First-principles data

Formula & Space group & Theory & Result \\
\hline
NaAgMgTe$_{2}$ & P3m1 & r²SCAN+rVV10 & E$_{form}$ -0.8 eV atom⁻¹ \\
Nb12SnGeSb2 & Fm-3 & DFT (r2SCAN) & ρ$_{calc}$ 8.86 g/cm3; decomposition energy (negative if stable) 14 meV per atom; atomisation energy per atom 5.91 eV atom⁻¹; density of states at the Fermi level 0.96 per eV per atom \\